Computed values

* α-cristobalite SiO2(101) with 4.9 single silanols per nm², Sb atom (in C6H18Cl2GeSbSi2; bonded to Ge and 2 Si) of the adsorbed product of the step O-GeCl3* + Sb(SiMe3)3 → O-GeCl2(Sb(SiMe3)2)* + SiMe3Cl (earlier: GeCl4 binds at O-H and loses Cl as HCl), coverage 0.61 per nm²: PBEsol ΔSCF on r²SCAN+rVV10 geometries (remark: not checked against measurements; the product may have lower forms; less sure, as electrons probably drifted into a level that the hole pulls down) core-level Sb 3d5/2 binding-energy shift (relative to Sb bonded to 3 Si in gaseous Sb(SiMe3)3) 0.91 eV